## shandite Ni3Sn2S2
r²SCAN results
shortest Ni–S bond length: 2.17 Å
shortest Ni–Sn bond length: 2.69 Å

## Sr2OTe (P4/nmm)
r²SCAN+rVV10 results
shortest Sr–O bond length: 2.35 Å
shortest Sr–Te bond length: 3.37 Å

## BaCd2P2 (P-3m1)
r²SCAN+rVV10 results
shortest Cd–P bond length: 2.66 Å
shortest Ba–P bond length: 3.24 Å

## Zn2SiO5 (Imm2)
r²SCAN results
nearest-neighbour spacing d(O–O): 1.45 Å
shortest Si–O bond length: 1.62 Å
shortest Zn–O bond length: 1.94 Å